DFT results

NbVMn4 (F-43m) (no spin) was studied in DFT-r2SCAN, where its density equals 8.22 g/cm³, its cohesive energy equals 3.82 eV/atom and its states at Fermi level equals 1.462 per eV per atom.

Within r²SCAN+rVV10, Bi2 Ni2 S5 (P63/mmc, #194) is found to have a density of 6.03 g/cm³, an energy above competing phases of 184 meV/atom, a cohesive energy of 3.66 eV/atom and a states at Fermi level of 0.42 per eV per atom.

Mo1 O5 Pt1 (P21/c, #14) was studied in r²SCAN+rVV10, where its density equals 8.01 g/cm³, its energy above competing phases equals 45 meV/atom and its cohesive energy equals 5.21 eV/atom.

O4 Zn5 (Cm, #8) was studied in DFT-r2SCAN, where its density equals 5.87 g/cm³, its energy above competing phases equals 25 meV/atom, its cohesive energy equals 3.51 eV/atom and its states at Fermi level equals 0.05 per eV per atom.